Al3AsP2 (P3m1, #156), +1.5% [1-100] uniaxial strain by WC -> V/N 21.4 A^3/atom
SeTeW (Pm, #6) by r2SCAN+D3(BJ) -> V/N 23.5 A^3/atom